harmonic transition-state theory on RPBE//rev-vdW-DF2 gives the surface dissociation step RuO3(OH)* + * → RuO4* + H* on Al/Ru-terminated RuAl(110) a decadic logarithm of the forward rate coefficient in s⁻¹ at 200 °C of 1.4, a decadic logarithm of the forward rate coefficient in s⁻¹ at 300 °C of 3.4, a decadic logarithm of the forward rate coefficient in s⁻¹ at 400 °C of 4.8 and a base-10 logarithm of the per-site reverse rate constant in s⁻¹ at 300 °C and unit coverages of 0.7.
HSE06 ΔSCF on r2SCAN+rVV10 geometries gives a C atom (in C12H29N3Ta; bonded to N and 3 C) of the adsorbed product of the step O-H* + Ta(NtBu)(NEt2)3 → O-Ta(NtBu)(NEt2)2* + HNEt2 on hydroxylated monoclinic HfO2(-111), with 2.3 terminal OH and 2.3 bridging OH per nm² (coverage 0.76 per nm²) (remark: not checked against measurements; the product may have lower forms) a core-level C 1s binding-energy shift (relative to C bonded to N and 3 C in gaseous Ta(NtBu)(NEt2)3) of -0.14 eV.
r2SCAN ΔSCF predicts that a Pb-on-Zn substitution in sphalerite (SZn) (charge 0, atom: S with 3 Zn at 2.31 Å and 1 Pb at 2.74 Å, 2.7 Å from the defect) (remark: such values missed their lab check, which had only other elements) has a S 2p XPS chemical shift relative to the defect-free host of -0.52 eV, a S 2p BE shift due to initial-state effects, relative to the perfect lattice of -0.36 eV and a final-state term of the S 2p CLS (referenced to the defect-free bulk) of -0.16 eV.
RPBE gives P GB diffusion, Σ5 (001) twist boundary in fcc Rh (remark: the same calculation in r2SCAN missed its lab check) an activation energy for diffusion along [310] (including any defect formation energy) of 1.04 eV, a minimum activation energy over directions, referenced to bulk diffusion of -0.86 eV and a ΔQ + E_seg for the direction of lowest activation energy, with ΔQ = Qgb − Q_bulk of -2.15 eV.
harmonic transition-state theory on optB88-vdW//rev-vdW-DF2 predicts that HCOOH(a) → HCOO(a) + H(a) on Ru(0001) precovered with 1.3 2,4-dimethylpentadienyl/nm² (1.59 nm² cell, dmpd: 2,4-dimethylpentadienyl) (remark: the same calculation in rev-vdW-DF2 missed its lab check on clean surfaces' barriers; any barrier to entering the layer is left out) has a log10 of the reactive sticking coefficient at 300 °C, neglecting site blocking by the layer of 0.0.
r²SCAN predicts that Ge diffusion via vacancies in Re (P63/mmc, No. 194) (on Re's site, paired with a vacancy of Re) (remark: this method missed its lab check on differences between solutes) has an activation energy of diffusion with equilibrium vacancies of 4.63 eV and a Q at fixed vacancy concentration of 1.38 eV.
HISS gives a vanadium-on-Si substitution in sinoite (N2OSi2) (net spin 2 μB at charge -1 and 3 μB at charge -2) (remark: such values missed their lab check) a relaxation energy in charge state -1, from the equilibrium geometry of charge state -2 of 1.22 eV, a SHR in charge state -1, from the geometry of charge state -2 of 25, an effective phonon energy at charge -1, -1/-2 configuration coordinate of 42 meV, a relaxation energy in charge state -2, from the equilibrium geometry of charge state -1 of 1.12 eV, a SHR in charge state -2, from the geometry of charge state -1 of 24 and an effective phonon energy at charge -2, -1/-2 configuration coordinate of 40 meV.
ωB97M-V//r2SCAN+rVV10 predicts that the reaction Ge-H* + BCl3 → Ge-Cl* + BHCl2 (ligand's swap with surface hydrogen) on germanium (100)-(2×1) surface, dimer dangling bonds each saturated by one H (1.28 nm² cell) (remark: not checked against measurements) has an Ea (relative to the adsorbed state) of 0.48 eV, a transition-state energy relative to the separated reactants of 0.23 eV, a reverse barrier height with respect to the products in their adsorbed state of 0.68 eV and an energetic span δE, max(Ej − Ei) with state j after state i, desorption included of 0.48 eV.
rev-vdW-DF2 on r2SCAN+rVV10 geometries predicts that the reaction Sn-O + HCl → Sn-Cl + H-O of one molecule with one Sn-O bond in amorphous phase of SnO2 (at one 2.22 Å bond picked as typical, with the attacked Sn bonded to 7 O, and the leaving O to 3 Sn at angles of 113° and 139° to the bond) (remark: the same calculation in r2SCAN+rVV10 missed its lab check on reaction energies; a learned potential made the glass; other bonds change too; the search is unsure in glasses with a metal; the molecule falls apart with no barrier; the attacked bond doesn't fully break) has a reaction energy relative to the gas-phase molecule and the pristine glass (negative = exothermic) of 2.10 eV.
DD-r2SCAN gives Tc on Zr's site in monoclinic ZrO2 (P21/c) (net spin 2 μB at charge -3 and 1 μB at charge -4, in a metastable form at charge -3) (remark: one charge is never the lowest (negative U); one vibration describes it poorly; such values missed their lab check) a SHR in charge state -3, from the geometry of charge state -4 of 51, an effective phonon energy at charge -3, -3/-4 configuration coordinate of 26 meV, a SHR in charge state -4, from the geometry of charge state -3 of 23 and an effective phonon energy at charge -4, -3/-4 configuration coordinate of 30 meV.
r²SCAN gives cobalt interstitial in amorphous Si4O5N2 (charge +2, Fermi level at mid-gap, mean over cells' lowest sites) (remark: not checked against measurements; a learned potential made the glass) a solution energy relative to bulk Co of 3.45 eV and a solution energy relative to a free cobalt atom of -1.17 eV.
r²SCAN gives a Ga atom (bonded to 4 O; to 5 O without the defect; 2.41 Å from the defect) at an O vacancy (charge +2; the missing O was bonded to 2 In and 2 Ga; nearest metals Ga at 2.3 Å, In at 2.3 Å, Ga at 2.4 Å, In at 2.6 Å and Ga at 3.4 Å) in non-crystalline In-Ga oxide of metal composition In:Ga = 3:1 (remark: such values missed their lab check; a learned potential made the glass; includes a lasting rearrangement of the glass) a ⁷¹Ga quadrupole coupling constant (C_Q) of 17.1 MHz and a η (EFG) of 0.37.
HSE06 on r2SCAN geometries predicts that an O atom (bonded to 3 Ga; 3.24 Å from the defect) at an O vacancy (charge 0; the missing O was bonded to 3 Ga; nearest metals Ga at 1.6 Å, Ga at 1.6 Å, Ga at 2.7 Å, Ga at 3.1 Å and Ga at 3.6 Å) in Ga2O3 (amorphous) (remark: such values missed their lab check; a learned potential made the glass) has a NQCC C_Q for ¹⁷O of 6.67 MHz.
G0W0@ωB97X-D3(BJ)//ωB97X-D3(BJ) gives gaseous S(OtBu)2 (name: bis(tert-butoxo)sulfur) (remark: not checked against measurements) an ionization energy of occupied level 18, counted from the highest, degenerate levels grouped of 21.4 eV, an ionization energy of occupied level 19, counted from the highest, degenerate levels grouped of 22.5 eV, an ionization energy of occupied level 20, counted from the highest, degenerate levels grouped of 25.2 eV, an ionization energy of occupied level 21, counted from the highest, degenerate levels grouped of 25.5 eV, an ionization energy of occupied level 22, counted from the highest, degenerate levels grouped of 31.0 eV and an ionization energy of occupied level 23, counted from the highest, degenerate levels grouped of 32.2 eV.
TASK predicts that interstitial hydrogen near the interface of an Al2O3 layer on As-terminated GaAs(001) (8.8 Å into the GaAs from interface 1, the upper As-terminated (001) face of GaAs against Al2O3, bonded to 1 As + 1 Ga at charge +1, bonded to 1 Ga at charge -1) (remark: one site in one model; the same calculation in HSE06 missed its lab check) has a disproportionation energy U_eff for 2 D^q → D^(q+1) + D^(q−1), q = 0 of -0.97 eV.
r2SCAN+rVV10 gives one CO2 molecule in amorphous phase of GeSe2 (remark: not checked against measurements; a learned potential made the glass; in some cells counted from a lower form of the glass) a median over 5 cells of the minimum solution energy (relative to the free gas, negative if bound) of -0.41 eV and a ΔE_sol with ZPE (most stable site, relative to the free gas, < 0 if bound, median of 5 cells) of -0.40 eV.
r2SCAN+rVV10 predicts that a surface O atom (bonded to H and 3 La; 0.5 Å above the adsorbate-free surface's top heavy atom) beside reacted EtSH (split into C2H5S (on La) and H (on O)) on adsorbate-free hexagonal La2O3(0001) (coverage 0.83 per nm²) (remark: other products may be lower) has an O-H bond distance of 0.96 Å, a minimum O–La bond length of 2.58 Å and an O-La bond length (max) of 2.60 Å.
r2SCAN+rVV10 + harmonic transition-state theory on rescaled rev-vdW-DF2 geometries and vibrations gives outward N diffusion at IrSi(011) (Si-terminated) (axes b < a < c, the most weakly bound atom of an adsorbed layer of 5.1 N atoms/nm² (4 per cell), with the others left on the surface, from its most stable site 2.15 to 4.3 Å deep to that up to 2.15 Å deep) (remark: not checked against measurements; the layer reconstructs the surface, and other reconstructions may be lower; a whole plane shifted sideways, so it may depend on the slab's size) a log₁₀(k/s⁻¹) at 200 °C of -9.0, a log₁₀(k/s⁻¹) at 300 °C of -5.1 and a log₁₀(k/s⁻¹) at 400 °C of -2.4.
HISS gives a Mn-on-Hf substitution in hafnon (HfO4Si) (net spin 5 μB at charge +2 and 4 μB at charge +1) (remark: the spin is unsure; this method missed its lab check) a (2+/+) double donor level above the valence band of 0.69 eV and a (2+/+) double donor level below the conduction band of 7.51 eV.
RPBE on r2SCAN geometries predicts that Mg migration by the interstitial mechanism in IrO2 (P42/mnm) (remark: not checked against measurements; a structure wasn't relaxed in its final electronic state; too small to resolve in some methods) has an activation energy for migration in the [001] direction of 0.02 eV and a barrier to long-range 3D migration of 1.90 eV.
LAK on r2SCAN geometries predicts that an In atom (bonded to 6 O; 2.73 Å from the defect) at interstitial H (charge +1; as a hydroxyl; nearest metals Zn at 2.4 Å, In at 2.6 Å, In at 2.7 Å, In at 2.8 Å and Zn at 2.8 Å) in non-crystalline In-Zn oxide of metal composition In:Zn = 5:1 (remark: such values missed their lab check, which had only other elements; a learned potential made the glass) has a C_Q (e²qQ/h) of ¹¹⁵In of -238 MHz.
HSE06 predicts that B on Ga's site next to Mn on Ga's site in wurtzite GaN (P63mc) (charge -1, spin 5/2, about C1 symmetry, nucleus: Ga with 4 N at 1.91 to 1.96 Å, 3.17 Å from the atom with the most spin, mean of 2 alike) has a ⁶⁹Ga quadrupole coupling constant of -11.1 MHz, a quadrupole asymmetry parameter of 0.15, a spin-up minus spin-down electron count in the atom's Voronoi cell of 0.007 electrons, a Ns↑ − Ns↓ in the atom's PAW sphere of 0.002 electrons, an atomic p spin population ρp (PAW sphere) of 0.003 electrons and a d-orbital spin population in the atom's PAW sphere of 0.002 electrons.
r²SCAN gives an O atom (bonded to 2 In and 2 Ga at 1.88 to 2.61 Å) in non-crystalline In-Ga oxide of metal composition In:Ga = 1:2 (defect-free, quenched sample 7) (remark: such values missed their lab check; a learned potential made the glass) a NQCC C_Q for ¹⁷O of 3.93 MHz and a η (EFG) of 0.47.
ωB97M-V/SMD//B3LYP-D4 gives the second transition state in the aqueous cleavage of the Ge-O bond of Ge(OH)F2-OSiH3 (a cluster model of SiGe's oxide) by HF with H3O⁺ (3 further explicit waters, etchant at 1 mol/L, its parts already together, associative path; at this point: Ge-O forms and H transfer) a Wiberg index of the scissile Ge–O bond to the leaving group of 0.58, an IAO partial charge of the central Ge of 1.86 e, a leaving O atom charge (IAO) of -0.96 e and a Wiberg index for the partially formed Ge-O bond of 0.07.
RPBE predicts that Zn 4-atom cluster on the bare (001) face of tetragonal W2N (β-Mo2N-type) (unreacted with the surface) (remark: the same calculation in r2SCAN+rVV10 missed its lab check; the surface is metastable, as it has a lower form) has an E(heaped or upright) − E(flat-lying) of 1.08 eV.
r²SCAN predicts that an O atom (bonded to 1 In and 2 Ga; 2.36 Å from the defect) at an O vacancy holding one H (charge +1; as H on metal; the missing O was bonded to 2 In and 2 Ga; nearest metals Ga at 1.6 Å, In at 2.2 Å, In at 2.3 Å, Ga at 2.6 Å and Ga at 3.6 Å) in non-crystalline In-Ga oxide of metal composition In:Ga = 1:1 (remark: such values missed their lab check; a learned potential made the glass) has a NQCC C_Q for ¹⁷O of 5.42 MHz and a η (EFG) of 0.30.
RPBE ΔSCF on r2SCAN+rVV10 geometries gives a C atom (in CH3Cl2Si; bonded to 3 H and Si) of reacted SiMeCl3 (split into CH3Cl2Si (on Si and Ti) and Cl (on Ti)) on clean (001) face of TiSi2 in the C54 structure (coverage 0.64 per nm²) (remark: its lab check passed, but had no case like this; the thin slab distorts; the surface is metastable, as it has a lower form; other products may be lower; a charge-transfer final state, so the main line may lie higher) a C 1s BE (vs. EF, one-point calibration to experiment) of 284.77 eV.
PW6B95-D3(BJ)//ωB97X-D3(BJ) predicts that the gas-phase oxidative addition Rh(EtCp) + PH3 → RhH(EtCp)(PH2) (remark: the same calculation in ωB97M-V missed its lab check on transition metals' reaction enthalpies) has a molar reaction enthalpy ΔrH at T = 298 K of -181.1 kJ mol⁻¹.
HSE06 gives a Ni-on-Ti substitution in anatase O2Ti (I41/amd, No. 141) (charge +2, spin 1, about C2 symmetry, nucleus: O with 1 Ni at 1.84 Å and 2 Ti at 2.16 to 2.37 Å, with the most spin, mean of 2 alike) (remark: a lower, rearranged state exists) an atomic p spin population ρp (PAW sphere) of 0.748 electrons.
rev-vdW-DF2//r2SCAN+rVV10 predicts that the reaction In(CH3)3(g) → In(CH3)2* + CH3* (dissociative adsorption; In(CH3)2 goes to the As atom and CH3 to the Ga atom) at two bonded surface atoms (bare Ga and bare As) on clean GaAs(110) surface (1.35 nm² cell) (remark: not checked against measurements) has a precursor-state adsorption energy before reaction (negative = bound) of -0.87 eV and a product energy referenced to the separated reactants of -1.49 eV.
r2SCAN on r2SCAN+rVV10 geometries predicts that a surface Cu atom (bonded to 8 Cu, and to Si of the adsorbate; level with the adsorbate-free surface's top heavy atom) beside reacted SiH2I2 (split into SiH2 (on Cu) and 2 × I (on Cu)) on pristine Cu(100) (coverage 0.99 per nm²) (remark: other products may be lower) has a Q_Bader of Cu (ground state) of -0.04 e and a Cu Bader charge (core-hole state, incl. hole charge) of 0.46 e.
LAK on r2SCAN geometries gives a Ga atom (bonded to 4 O and 1 H; to 4 O without the defect; 1.72 Å from the defect) at interstitial H (charge -1; as H on metal; nearest metals Zn at 1.7 Å, Ga at 1.7 Å, Ga at 2.7 Å, Zn at 2.8 Å and Zn at 3.1 Å) in amorphous Ga-Zn oxide (Ga:Zn = 1:2) (remark: such values missed their lab check; a learned potential made the glass; usually not the lowest form at this charge) a ⁷¹Ga quadrupole coupling constant (C_Q) of 9.4 MHz.